First-principles data

crystal  space group  system  theory  result
Mg2Pt3Si  R-3m, rhombohedral  neutral Pt-on-Mg antisite, cell size N_atoms = 24  DFT-LDA  density of states within about 0.4 eV of the Fermi level 0.280 states/eV per atom
Ta4CoSi  P4/mcc, tetragonal  neutral He in an interstitial position, cell size N_atoms = 24  HSE06 hybrid DFT  density of states within about 0.4 eV of the Fermi level 0.466 states/eV per atom
Ti2Hf2MoC5  R-3m, rhombohedral  neutral C vacancy (next to 3 Hf and 3 Mo), cell size N_atoms = 40  r2SCAN+SOC  density of states within about 0.4 eV of the Fermi level 0.226 states/eV per atom
La2Ir2Ni  C2/m, monoclinic  -  r2SCAN-L  density of states within about 0.4 eV of the Fermi level 0.640 states/eV per atom
Sc2InS  R-3m  Cl substituting for S, 1 in 7  HSEsol  density of states within about 0.4 eV of the Fermi level 0.373 states/eV per atom
Ca2Pd2Ag  C2/m, monoclinic  substitutional Cd impurity at the Ag site, 1 out of 6  r2SCAN meta-GGA  density of states within about 0.4 eV of the Fermi level 0.342 states/eV per atom
cubic perovskite SrFeO3  Pm-3m, cubic  -  r2SCAN meta-GGA  density of states within about 0.4 eV of the Fermi level 0.162 states/eV per atom; spin polarisation near the Fermi level 11.54 %; shear modulus (Hill average) 104.3 GPa; Young's modulus (Hill average) 255.8 GPa; elastic constant C11 271.2 GPa; elastic constant C12 98.22 GPa
WMoRhAl5  P4/mmm  -  HSE06 hybrid DFT  density of states within about 0.4 eV of the Fermi level 0.523 states/eV per atom
Fe2Pd  Fd-3m, cubic  -  DFT (PBEsol)  density of states within about 0.4 eV of the Fermi level 0.867 states/eV per atom; spin polarisation near the Fermi level -11.71 %; largest spin moment on one atom 2.241 μB
Fe2AgS3  Cmce  -  DFT-LDA  density of states within about 0.4 eV of the Fermi level 0.817 states/eV per atom
ordered Ge1.5Si3.5C  P3m1, trigonal  substitutional In impurity at the Ge site (next to 1 Ge and 3 Si), 1 out of 12  GFN1-xTB (tight binding)  density of states within about 0.4 eV of the Fermi level 0.162 states/eV per atom
Zr3Rh2AuAl3  P-62m  neutral Au-on-Zr antisite, 27-atom cell  HSEsol+SOC  density of states within about 0.4 eV of the Fermi level 0.358 states/eV per atom